Formula	Symmetry	System	Functional	Remark	Result
KInTe2	I4/mcm	-	rSCAN	doubtful: it includes the strain energy of another functional's geometry	formation energy -0.9 eV/atom
HfZr₄Ag (110) surface	P4/mmm	slab thickness = 4.4 Å	HISS	-	density of states within about 0.2 eV of the Fermi level 0.916 states/eV per atom
SrRh₂Ga₂ (100) surface	P4/nmm	slab thickness = 8.7 Å	r2SCAN+SOC	-	surface energy 1.2 J/m2
BeHg₂Te₃	P3m1	neutral tellurium vacancy (site 6 of 6), calculated in a cell of 36 atoms	DFT (PBEsol)	-	calculated gap between filled and empty levels 0.000 eV
Pd₃Cu₅	Cmmm	neutral copper vacancy (site 2 of 3), 32-site supercell, μ_Cu at the Cu-rich limit	DFT (PBEsol)	-	formation energy 1.4 eV
Fe2CoPt3Ni2	Pmmm	neutral Co-on-Pt antisite (next to 4 Fe, 4 Ni and 4 Pt), 32-atom cell, from the pure elements	r2SCAN meta-GGA	-	formation energy 0.5 eV
Mo₅Ge₃C	P6₃/mcm	silicon incorporated on the carbon sublattice, 1 out of 4	DFT-LDA	-	density of states within about 0.4 eV of the Fermi level 0.787 states/eV per atom
PtNb₂Se₆	C2/m	-	r2SCAN+D3(BJ)	-	volume 22 Å³/atom
Sr₃MgIn (001) surface	Cmcm	slab thickness = 8.7 Å	HSE06 hybrid DFT	doubtful	density of states within about 0.2 eV of the Fermi level 0.684 states/eV per atom
BaPdZnSb₂	P4/nmm	-	r2SCAN meta-GGA	doubtful: it includes the strain energy of another functional's geometry	formation energy -0.8 eV/atom
Fe6Co4PdNi	P4mm	-	r2SCAN meta-GGA	doubtful: it includes the strain energy of another functional's geometry	formation energy -0.1 eV/atom
Mg₅Au₆Ga	C2/m	neutral antisite gallium on the magnesium sublattice (next to 8 Au), calculated in a cell of 24 atoms	LDA+SOC	doubtful	density of states within about 0.4 eV of the Fermi level 0.321 states/eV per atom